DFT results

When trigonal InGeTe3 (P-31m) is calculated with HSE06, the theoretical lowest direct bandgap is 1.28 eV.
We ran r²SCAN on hexagonal Ti6AlSi (P-6m2) and found that its G is 43 GPa and its E is 117 GPa.